DFT results

With PET-MAD-S 1.6 (machine-learned potential), we obtain for Co4 Lu1 Y3 [Cm, #8] (under 5 GPa) a minimum optical phonon frequency ω<sub>min</sub> at the Γ point (imaginary modes negative) of 85.94 1/cm.

Calculations on F6 Sc1 Tl1 [R-3, #148] (under 20 GPa) with HSE06 yield a minimum optical phonon frequency ω<sub>min</sub> at the Γ point (imaginary modes negative) of -26.51 1/cm.

Calculations on Au1 Ta3 [P4/mmm, #123] with r2SCAN yield a near-Fermi-level density of states (DOS, window half-width ≈ 0.2 eV) of 0.863 states/eV per atom, a mean Fermi velocity ⟨v<sub>F</sub>⟩ of 3.769 10⁵ m/s, a Drude ħω_p (rms average over x, y and z) of 4.895 eV, a basal-plane Drude plasma energy ħω_p of 4.832 eV, a c-axis Drude plasma frequency of 5.019 eV and a ρ<sub>0λ</sub> averaged over transport directions of 9.552 10⁻¹⁶ Ω m².

With r2SCAN, we obtain for Cd3Mg3S2Se4 [P3m1] a direction-averaged hole mass m<sub>h</sub> (harmonic mean) of 0.517 m_e.